DFT results

| Crystal | Symmetry | Method | Shear modulus μ [GPa] | Young's modulus E [GPa] |
|---|---|---|---|---|
| Mg3Ga3N5 | P-1 | r2SCAN | 52 | 126 |
| GdNiZn | Pnma, No. 62 | r2SCAN | 22 | 61 |
| YCu3O4 | Pm-3n, No. 223 | r2SCAN | 53 | 145 |
| Ba3Ti3O8 | Cmcm, No. 63 | r2SCAN | 64 | 164 |